Simulation summary

hafnium dioxide in Pca21, No. 29, F-Zr pair (F_O–Zr_Hf), charge 0, spin 1/2, on the O site with 3 Hf at a mean 2.10 Å, about C1 symmetry, nucleus: Hf with 7 O at 2.05 to 2.23 Å, 3.38 Å from the atom with the most spin / DD-PBE0 on HSE06 geometries (remark: the electron may be partly the host's own) / spin density integrated over the atom's Voronoi cell: 0.019 electrons